DFT results

YBiO2I2 (space group P4mm), neutral I-on-Bi antisite, 24-atom cell by HSE06+D3(BJ) -> computed widest gap near the Fermi level 1.823 eV, computed gap between filled and empty levels 1.434 eV
SrCuCrS3 (space group P2_1/m) by HISS -> computed widest gap near the Fermi level 1.753 eV, computed gap between filled and empty levels 1.753 eV, largest spin moment on one atom 3.013 μB
Na3TeH (space group Pm-3m), As substituting for Te, 1 in 8 by HSE06 (remark: doubtful: the k-mesh, or the interpolation on it, may be too coarse) -> computed widest gap near the Fermi level 1.757 eV, largest spin moment on one atom 0.319 μB
SrSnS3 (space group R-3), vanadium dopant on a Sn site, 1 in 6 by HSE06 -> computed widest gap near the Fermi level 1.912 eV, computed gap between filled and empty levels 1.912 eV, net spin moment of the cell 1 μB, largest spin moment on one atom 1.074 μB
KRhO2 (space group R-3m) by PBEsol -> computed widest gap near the Fermi level 1.288 eV, computed gap between filled and empty levels 1.288 eV
ordered GaAs0.5Sb0.5 (space group Pmn2_1), Al dopant on a Ga site (site 3 of 4), 1 in 16 by GW (G0W0 from r2SCAN) -> computed widest gap near the Fermi level 0.874 eV, computed gap between filled and empty levels 0.874 eV; vs experiment: undoped GaAs0.5Sb0.5 (alloy, F-43m): band gap = 0.81 eV
Zn4HfSnO8 (space group P2/m), S dopant on an O site (next to 2 Sn and 2 Zn), 1 in 16 by RS-DDH -> computed widest gap near the Fermi level 3.551 eV, computed gap between filled and empty levels 3.551 eV
Rb4CdBr6 (space group R-3c), Cs dopant on a Rb site (6-fold site), 1 in 16 by HSE06 -> computed widest gap near the Fermi level 4.452 eV, computed gap between filled and empty levels 4.452 eV
HgZn5S4Te2 (space group R3) by DD-r2SCANH -> computed widest gap near the Fermi level 1.845 eV, computed gap between filled and empty levels 1.845 eV
Cd2HgZnS4 (space group Pmm2) by HSE06 -> computed widest gap near the Fermi level 1.729 eV, computed gap between filled and empty levels 1.729 eV
NaLa2TlTe4 (space group P2/m) by optB88-vdW -> computed widest gap near the Fermi level 0.978 eV, computed gap between filled and empty levels 0.978 eV
ordered Cd0.75Zn0.25S0.5Se0.5 (space group P3m1) by HSE06 -> computed widest gap near the Fermi level 1.697 eV, computed gap between filled and empty levels 1.697 eV